DFT results

According to DD-PBE0 on HSE06 geometries, the O_{As}-H_{i} complex in zincblende GaAs (charge +1, spin 1/2, about Cs symmetry, nucleus: H with 1 O at 0.99 Å, part of the defect, 2.26 Å from the atom with the most spin) (remark: this charge is never the stable one) has a ¹H Fermi contact coupling of -6.07 MHz, a ¹H dipolar hyperfine coupling T (A∥ = a_iso + 2T) of 18.1 MHz and an integrated spin magnetization in the atom's Voronoi volume of 0.216 electrons.
According to DFT-HSE06, interstitial H near the interface of ZrO2/SiO2 on Si(001) (1.3 Å into the amorphous SiO2 from interface 1, the upper (001) face of Si against SiO2, bonded to 1 O at charge +1, bonded to 1 Si at charge -1) (remark: one site in one model) has a net spin magnetic moment in charge state +1 of 0.00 Bohr magnetons, a H–O bond length, the shortest bond of the H atom, in charge state +1 of 0.994 Å and an IAO charge on the hydrogen atom (q = +1) of 0.39 e.